Calculated properties

Nb2O4(TeO3) (P212121) / HSE06 hybrid DFT / calculated band-gap energy 3.86 eV
Ga$_{3}$LiNa$_{2}$I$_{12}$ (P2$_{1}$2$_{1}$2$_{1}$, No. 19) / r2SCAN+rVV10 / density ρ 4.29 g/cm³ / ΔE vs. competing phases 18 meV atom⁻¹ / atomisation energy per atom 2.54 eV per atom
LiClO$_{2}$ (P4$_{2}$/ncm, No. 138) / HSE06 hybrid DFT / calculated smallest valence-to-conduction band separation at the same k-point 4.39 eV
NiW$_{3}$B$_{3}$ (Cmcm, No. 63) / r2SCAN+rVV10, from the Fermi surface / average plasma frequency 4.23 eV
Mo$_{2}$Ti (I4/mmm, No. 139) / r2SCAN meta-GGA / magnetic moment 0.00 Bohr magnetons per atom
LaGeSbO$_{6}$ (P312, No. 149) / r2SCAN meta-GGA / magnetic moment 0.00 Bohr magnetons per atom
CaY2O3Te (P42/mnm) / r2SCAN meta-GGA / density ρ 4.89 g/cm³ / ΔE vs. competing phases 90 meV atom⁻¹ / atomisation energy per atom 6.24 eV per atom
TlB6 (Pm-3m) / r2SCAN meta-GGA / magnetic moment 0.00 Bohr magnetons per atom